[PBEsol] (101)-oriented alpha-cristobalite SiO2 with 4.9 Q3 Si-OH surface sites per nm², band of the O-H stretch of hydrogen-bonded OH bonded to Si (one mode per cell) at the reacting site after the step Hf-O-H* + Ti(OMe)4 → Hf-O-Ti(OMe)3* + MeOH (earlier: HfCl4 binds at O-H and loses Cl as HCl, then H2O replaces the grafted group's Cl with OH, releasing HCl (three times)), A_cell = 1.6 nm² (remark: such values missed their lab check in r2SCAN+rVV10; the product may have lower forms): harmonic wavenumber = 2863 cm-1
[r2SCAN] BN [F-43m], S on N's site next to interstitial H, charge 0, C3v symmetry, local vibrational mode: the highest of 2, mainly a stretch of B-H: harmonic wavenumber = 2923 cm-1, harmonic wavenumber (D in place of the defect's H) = 2120 cm-1, harmonic wavenumber (¹⁰B in place of ¹¹B at a B 1.14 Å from the defect's H) = 2929 cm-1
[r2SCAN+rVV10] (0001)-oriented β-Si3N4 with 6.0 NH2 and 6.0 NH surface species per nm², band of the wag of NH2 bonded to Hf and Si (mixed with the twist of NH2 bonded to Hf and Si; the highest in wavenumber of 4 such; one mode per cell) at the reacting site after the step N-H* + HfBr4 → N-HfBr3* + HBr, A_cell = 1.5 nm² (remark: such values missed their lab check in r2SCAN+rVV10; the product may have lower forms): harmonic wavenumber = 1076 cm-1
[PBEsol] amorphous InGaZnO4 surface with 6.9 OH groups per nm², band of the symmetric Si-O stretch of O bonded to Ga and Si (mixed with the Ga-O stretch of O bonded to Ga and Si; one mode per cell) at the reacting site after the step O-H* + O-SiH2(NHtBu)* → (O)2SiH2* + tBuNH2 (earlier: SiH2(NHtBu)2 binds at O-H and loses NHtBu as tBuNH2), A_cell = 1.2 nm² (remark: such values missed their lab check in r2SCAN+rVV10; one small patch, and a learned potential made the glass; the product may have lower forms): harmonic wavenumber = 927 cm-1
[r2SCAN+rVV10] clean (0001) surface of ruthenium, band of the antisymmetric C-H stretch of CH3 bonded to N (2 modes per cell) at the reacting site before the step NMe2* → NMe* + CH3* (earlier: NMe2 is adsorbed alone), A_cell = 1.0 nm² (remark: such values missed their lab check in r2SCAN+rVV10): harmonic wavenumber (intensity-weighted mean) = 3036 cm-1, anharmonic wavenumber (Morse estimate) = 2871 cm-1, harmonic wavenumber with D in place of H = 2251 cm-1
[PBEsol] Ge-topped Si(001)-2×1 surface, otherwise H-passivated, band of the antisymmetric Ge-Si stretch of SiH2 bonded to two Ge (one mode per cell) at the reacting site before the step SiH2* → Si* + H2(g) (bridging the two atoms of one dimer (Ge and Ge)), A_cell = 2.4 nm² (remark: less sure, as it couples to atoms that were held): harmonic wavenumber = 312 cm-1
[PBEsol] bare Mo(110), band of the skeletal bend at Si bonded to three C and three Mo (mixed with the Mo-C stretch of CH3 bonded to Mo and Si; symmetric Mo-Si stretch of Si bonded to three C and three Mo; one mode per cell) at the reacting site after the step SiMe3(NMe2) → SiMe3* + NMe2*, 1.1 nm² cell (remark: such values missed their lab check in r2SCAN+rVV10; the product may have lower forms): harmonic wavenumber = 332 cm-1
[PBEsol] surface-hydroxylated α-Al2O3(0001) with bridge-bonded OH at an areal density of 15.3 nm⁻², band of the bend of OH bonded to two Al (the highest in wavenumber of 3 such; one mode per cell) at the reacting site before the step O-H* + SiPh(OMe)3 → O-SiPh(OMe)2* + MeOH, A_cell = 1.4 nm² (remark: such values missed their lab check in r2SCAN+rVV10): harmonic wavenumber = 913 cm-1
[RPBE at r2SCAN's lattice] GaN (gallium nitride), B-In pair (B_{Ga}–In_{Ga}), charge 0, C1 symmetry, local vibrational mode: the 2nd highest of 7 found about its light atoms (remark: the defect has a further local mode, which wasn't calculated; may lie within the host's longitudinal optical band): harmonic wavenumber = 759 cm-1
[PBEsol] AlN(10-10) fully covered with Al–NH2 and N–H groups (one adsorbate per top-layer Al or N), band of the N-C stretch of CH2 bonded to C and N (mixed with the N-C stretch of CH3 bonded to N; 2 modes per cell) at the reacting site after the step N-H* + Hf(NEtMe)4 → N-Hf(NEtMe)3* + HNEtMe, A_cell = 0.9 nm² (remark: the product may have lower forms): harmonic wavenumber (intensity-weighted mean) = 1146 cm-1
[PBEsol at r2SCAN's lattice] 4H-SiC [P63mc], Mg on Si's site next to vanadium (V, which isn't a vacancy) on Si's site, 4H polytype, charge +1, Cs symmetry, local vibrational mode: the 2nd highest of 4, mostly of atoms other than the defect's Mg, in a phonon gap (remark: its lab check passed, but had no case like this): harmonic wavenumber = 647 cm-1
[r2SCAN] hexagonal lanthanum oxide, Hf-H pair (Hf_{La}–H_{i}), charge +2, C1 symmetry, local vibrational mode: the 3rd highest of 3 found about its light atoms, a bend or wag of H across its bond to O: harmonic wavenumber = 913 cm-1